r2SCAN+U+rVV10 predicts that alpha-ferric oxide [#167] has a density of 5.27 g/cm^3. In experiments on it, the density is 5.27 g/cm³ (hematite, initial density before shock). DFT-r2SCAN predicts that potassium cyanide [#9] has a magnetic moment per atom of 0.0 Bohr magnetons per atom.